First-principles data

| Formula | Space group | Case | Functional | Remark | Result |
|---|---|---|---|---|---|
| the gas-phase dissociation ZnMe(NEt2)⁻ → ZnMe + NEt2⁻ | - | - | ωB97M-V//ωB97X-D3(BJ) | not checked against measurements; the ion is at best metastable | reaction energy for dissociation at 0 K 1.94 eV |
| amorphous In-Ga-Zn-O (In:Ga:Zn = 4:1:1) | - | O atom (bonded to 3 In and 1 Zn at 1.92 to 2.30 Å), pristine, quenched model 2 | HSE06 on r2SCAN geometries | such values missed their lab check; a learned potential made the glass | ¹⁷O quadrupolar coupling constant C_Q -0.95 MHz |
| cyclo[CH2CH2CH2CHCHCH] adsorbed on Si-terminated C49-TiSi2(021) (axes a < c < b) | - | - | rev-vdW-DF2 | this method missed its lab check; the surface itself rearranges | reaction energy of formation from gaseous CH4 and gaseous H2 4.59 eV |
| the gas-phase dissociative electron attachment e⁻ + Zr(SiCl3)Cl3 → ZrCl3 + SiCl3⁻ | - | - | r2SCAN-D4//ωB97X-D3(BJ) | not checked against measurements | thermochemical threshold at 0 K -0.38 eV |
| InGaZnO4 (amorphous, low density, 5.24 g/cm³) | - | O atom (bonded to 1 In, 1 Ga and 1 Zn; 3.11 Å from the defect) at an O vacancy holding one H (charge -1; as H on metal; the missing O was bonded to 2 Ga and 1 Zn; nearest metals Ga at 1.8 Å, Ga at 1.9 Å, Zn at 2.4 Å, Zn at 3.1 Å and Zn at 3.3 Å) | LAK on r2SCAN geometries | such values missed their lab check; a learned potential made the glass; metals trap two of the electrons, and in HSE06 such forms are almost never as stable as charge +1 | ¹⁷O quadrupolar coupling constant C_Q 4.63 MHz |
| alpha-quartz SiO2 | P3221, No. 154 | boron replacing silicon, charge 0, spin 1/2, about C1 symmetry, nucleus: Si with 4 O at 1.61 to 1.62 Å, 4.18 Å from the atom with the most spin | DD-PBE0 on HSE06 geometries | the isotropic part lacks core polarization | ²⁹Si isotropic hf coupling (A_xx + A_yy + A_zz)/3 1.03 MHz; ²⁹Si anisotropic hyperfine parameter b (with A∥ = a + 2b) -0.18 MHz |
| Si(111)-H surface with 5.2 nm⁻² of additional adsorbed H on top of one H per top Si atom | - | reaction H(g) → H(surface), in-plane supercell area: 1.15 nm2 | RPBE//r2SCAN+rVV10 | r2SCAN+rVV10 missed its lab check on metals; a rebuilt layer, which a real surface needn't reach | coverage-averaged reaction energy, 0 → this coverage -2.12 eV |
| adsorbed SiHCl3 on Rh(111) | - | - | r2SCAN+rVV10//rev-vdW-DF2 | the same calculation in rev-vdW-DF2 missed its lab check; some starts fell apart, so it may be short-lived; the slab's lower magnetic state isn't used | adsorbate binding energy (negative = attractive) -0.77 eV; E_form (ref. HCl(g), SiH4(g), H2(g)) -3.31 eV |
| cubic Al | Fm-3m, No. 225 | randomly distributed substitutional Si on Al sites, 12.0 defects per 100 lattice sites, static lattice, directionally averaged | r2SCAN + Kubo-Greenwood on PBEsol geometries | not checked against measurements | ρ_res 5.6 micro-ohm cm; ratio of residual resistivity ρ_0 to defect content 0.47 μΩ cm per % of sites |
| hydroxylated monoclinic ZrO2(-111), with 4.5 bridging OH per nm² | - | reaction O-Zr(NEtMe)3* + H2O → O-Zr(NEtMe)2(OH)* + HNEtMe (co-reactant's ligand exchange; following O-H* + Zr(NEtMe)4 → O-Zr(NEtMe)3* + HNEtMe; the grafted Zr is bonded to two O of the surface), 1.33 nm² cell | r2SCAN+rVV10 | - | q_Bader of the reacting Zr atom at the TS 2.51 e; q_Bader of the reacting N atom at the TS -1.24 e; q_Bader of the reacting O atom at the TS -1.23 e; q_Bader of the reacting H atom at the TS 0.56 e |
| CH2CCHCH on the Si-terminated PtSi(011) surface (axes b < a < c) | - | - | optB88-vdW//rev-vdW-DF2 | the same calculation in rev-vdW-DF2 missed its lab check | reaction energy of formation from gaseous CH4 and gaseous H2 3.75 eV |
| C3H7NO2 in aqueous solution | - | singlet, protonated at amine N; ligand, in any protonation state: β-alaninate | B3LYP-D4/C-PCM with no outer waters | - | max. harmonic vib. freq. 3517 1/cm |
| single Sn atom on freestanding pristine monolayer WSe2 in the 1H phase | - | - | r2SCAN+rVV10 | this method missed its lab check | adsorption energy at the most stable site, relative to the isolated atom (positive = bound) 0.98 eV; saddle-point energy for permeation relative to the free atom 3.95 eV; relative energy of the deepest site (zero: Sn atom in its bulk) 2.41 eV; saddle-point energy for Sn permeation through the sheet, relative to bulk Sn 7.34 eV |
| monoclinic HfO2 | P21/c, No. 14 | pair made of a vacancy on the oxygen sublattice and an interstitial hydrogen atom, charge -1, at a 4-fold site of O, C1 symmetry, local vibrational mode: the highest of 3 | PBEsol at r2SCAN's lattice | - | harmonic vibrational frequency 1417 1/cm |
| dissociative electron ionisation of an isolated NbOBr3 molecule into NbOBr2⁺, atomic bromine and 2 outgoing electrons | - | - | ωB97M-V//ωB97X-D3(BJ) | not checked against measurements | thermochemical threshold at 0 K 12.21 eV |
| a-InGaO (In:Ga = 2:1) | - | In atom (neighbours O at 2.06, 2.08, 2.15, 2.21, 2.25 and 2.57 Å; nearest metal In at 3.11 Å; 5.37 Å from the defect) at an O vacancy (charge +1; the missing O was bonded to 3 In and 1 Ga; nearest metals In at 1.9 Å, In at 2.1 Å, Ga at 2.2 Å, In at 2.7 Å and Ga at 3.3 Å) | LAK on r2SCAN geometries | not checked against measurements; a learned potential made the glass; the isotropic part lacks core polarization; this form is never the stable one in HSE06 | isotropic hyperfine interaction with the indium-115 nucleus 44.7 MHz; ¹¹⁵In hyperfine coupling tensor principal component (smallest in magnitude) 42.5 MHz; ¹¹⁵In HFCC (intermediate-magnitude principal component) 42.8 MHz; principal hyperfine parameter A_ii of ¹¹⁵In (largest in magnitude) 48.7 MHz |